Computed values

r²SCAN gives a dilute solid solution of molybdenum in Hf₅BN₄ (space group No. 87) a molybdenum heat of solution of 2.15 eV, a molybdenum solution energy E_sol at saturation of 2.30 eV and a ΔV per Mo atom of -3.7 Å3.
r²SCAN predicts that a dilute Mo solute in Zr6CN (space group P-31c) has a molybdenum heat of solution of 0.92 eV, a molybdenum solution energy E_sol at saturation of 1.12 eV and a ΔV per Mo atom of -8.0 Å3.